transition-state theory on r2SCAN+rVV10 gives the reaction HfCp(NMe2)3 → C11H22HfN3* + H* (by C-H scission; HfCp(NMe2)3 = (cyclopentadienyl)tris(dimethylamido)hafnium) at a full inhibitor layer of butyl(dimethylamino)dimethylsilane (bound by SiMe2(nBu)(NMe2) → SiC8H20N* + ½ H2; 1.9 per nm²) on bare Ru(0001) (1.57 nm² cell, gas at 10 Pa) (remark: not checked against measurements; a product has no bond to the surface, and might desorb; the inhibitors move aside, over an unknown barrier; with estimated vibrations) a log10 of the backward rate constant (s⁻¹) at 250 °C of 6.9.

transition-state theory on optB88-vdW//r2SCAN+rVV10 predicts that the reaction [C5H8N]* + Ru(tmm)(CO)3 → [C5H8N]Ru(tmm)(CO)2* + CO (Ru(tmm)(CO)3 = tricarbonyl(trimethylenemethane)ruthenium) at a full inhibitor layer of pentanenitrile (bound by BuCN → C5H8N* + ½ H2; 2.8 per nm²) on bare TiN(100) surface (1.78 nm² cell, gas at 10 Pa) (remark: not checked against measurements; with estimated vibrations) has a log10 of the backward rate constant (s⁻¹) at 250 °C of 10.1 and a log10 of the reaction probability per impingement at T = 250 °C of -14.3.

transition-state theory on optB88-vdW//r2SCAN+rVV10 gives the reaction C4H11O3Si* + H2 → Si(nBu)(OH)3 + H* at a full inhibitor layer of butyltrihydroxysilane (bound by Si(nBu)(OH)3 → SiC4H11O3* + ½ H2; 5.4 per nm²) on clean Cu(111) surface (1.48 nm² cell, gas at 10 Pa) (remark: r2SCAN+rVV10 missed its lab check on layers' densities and losses; may be too slow, as its settled product isn't used; the reference surface relaxed to a lower form; the saddle may be that of another motion; the top comes before the co-reactant splits) a log10 of the backward rate constant (s⁻¹) at 250 °C of 6.1 and a log10 of the reaction probability per impingement at T = 250 °C of -15.4.

transition-state theory on optB88-vdW//r2SCAN+rVV10 predicts that the reaction [C4H9S]* + AlCl3 → Cl* + [C4H9S]AlCl2* at a full inhibitor layer of butanethiol (bound by BuSH → C4H9S* + ½ H2; 6.1 per nm²), less one molecule per cell, on clean W(110) surface (1.48 nm² cell, gas at 10 Pa) (remark: not checked against measurements; from a constrained structure, not a true saddle; other bonds change too; the reference layer relaxed to a lower form; the top may be a constrained point on the way into the layer; with estimated vibrations) has a log10 of the backward rate constant (s⁻¹) at 250 °C of 0.2.

transition-state theory on HSE06-D3(BJ)//r2SCAN+rVV10 predicts that the reaction O-H* + Mn(iPr-amd)2 → O-Mn(iPr-amd)* + HiPr-amd (Mn(iPr-amd)2 = bis(N,N'-diisopropylacetamidinato)manganese) at a full inhibitor layer of (dimethylamino)trimethylsilane (bound by SiMe3(NMe2) + H* → SiC3H9* + C2H7N; 2.8 per nm²), less one molecule per cell, on amorphous SiO2 with 4.1×10¹⁴ OH/cm² (1.45 nm² cell, gas at 10 Pa) (remark: not checked against measurements; one patch of a glass that a learned potential made; the slab has a lower form; with estimated vibrations) has a log10 of the backward rate constant (s⁻¹) at 250 °C of 4.5 and a log10 of the reaction probability per impingement at T = 250 °C of -7.6.

transition-state theory on optB88-vdW//r2SCAN+rVV10 gives the reaction C6H6N* + H2 → aniline + H* at a full inhibitor layer of aniline (bound by aniline → C6H6N* + H*; 4.5 per nm²) on bare C54-TiSi2(001) (1.57 nm² cell, gas at 10 Pa) (remark: r2SCAN+rVV10 missed its lab check on layers' densities and losses; other bonds change too; the slab has a lower form) a log10 of the backward rate constant (s⁻¹) at 250 °C of 3.8, an E_A (Arrhenius) for volatile product desorption at 250 °C of 1.74 eV and a log10 k in s⁻¹ for the product desorption step at 250 °C of 1.3.

transition-state theory on HSE06-D3(BJ)//r2SCAN+rVV10 gives the reaction [C4H9O3P]H* + Ru(EtCp)2 → [C4H9O3P]Ru(EtCp)* + EtCpH (Ru(EtCp)2 = bis(ethylcyclopentadienyl)ruthenium) at a full inhibitor layer of butylphosphonic acid (bound by BuPO3H2 + OH* → PC4H10O3* + H2O; 3.4 per nm²) on amorphous MoO3 with 4.1 OH per nm² (a model of molybdenum's native oxide) (1.46 nm² cell, gas at 10 Pa) (remark: not checked against measurements; a structure isn't fully relaxed; its electronic state is in doubt; may be too low, as electrons probably enter the slab's coarsely sampled conduction band; one patch of a glass that a learned potential made; with estimated vibrations) a log10 of the backward rate constant (s⁻¹) at 250 °C of 1.5, an E_A (Arrhenius) for volatile product desorption at 250 °C of 1.80 eV and a log10 k in s⁻¹ for the product desorption step at 250 °C of 1.0.

transition-state theory on r2SCAN+rVV10 predicts that the reaction MoCl5 → MoCl4* + Cl* at a full inhibitor layer of (dimethylamino)trimethylsilane (bound by SiMe3(NMe2) + H* → SiC3H9* + C2H7N; 3.9 per nm²), less one molecule per cell, on amorphous Ta2O5 with 4.7 OH per nm² (1.27 nm² cell, gas at 10 Pa) (remark: not checked against measurements; a higher saddle may lie on the way; a product has no bond to the surface, and might desorb; an unconfirmed saddle; one patch of a glass that a learned potential made; the slab has a lower form; with estimated vibrations) has a log10 of the backward rate constant (s⁻¹) at 400 °C of 3.5.